Computed values

* Hf(HI)(NH) adsorbed on the Hf/N termination of HfN(100): rev-vdW-DF2 (remark: the program warned about an electronic state; some starts fell apart, so it may be short-lived) Hf-N bond length within the adsorbate 2.00 Å, N-H bond length within the adsorbate 1.02 Å